Calculated properties

Formula & System & Theory & Remark & Initial-state oxygen 1s core-electron binding energy minus its mean value in the film without defects [eV] & O 1s binding energy shift in the initial-state approximation, relative to the same atom without the defect [eV] \\
\hline
a-InGaZnO$_{4}$ (cooling rate 270 K/ps) & O atom (bonded to 2 In and 1 Ga; 3.17 Å from the defect) at an O vacancy holding one H (charge +1; as H on metal; the missing O was bonded to 2 In and 2 Zn; nearest metals In at 1.9 Å, In at 2.4 Å, Zn at 2.8 Å, Zn at 2.8 Å and Zn at 3.0 Å) & DFT (r2SCAN) & not checked against measurements; a learned potential made the glass; without the cell's charged background, about 0.2 eV higher per unit of positive charge; with the core hole its sign may differ & 0.30 & 0.07 \\